Calculations on RhSn₂ in I4/mcm ((110)-plane biaxial strain: +1%) with optB86b-vdW yield an average DOS within approximately ±0.2 eV of the Fermi level of 0.415 states/eV per atom.
With LDA, we obtain for RhTa₃ in Cmcm an average DOS within approximately ±0.2 eV of the Fermi level of 0.805 states/eV per atom.